- B4 ZnO, (10-10) biaxial strain, ε<sub>∥</sub> = +2.4%, ε<sub>⊥</sub> = 0: r²SCAN hole mass (harmonic mean over directions) 0.574 m_e, energy relative to the unstrained cell 13.23 meV/atom, mean in-plane stress, positive in tension 7.154 GPa; vs experimental value: unstrained ZnO (wurtzite, P63mc): hole mass 0.59 m_e
- GdOF (space group Cmme): PBEsol+U net moment 0.00 μB/atom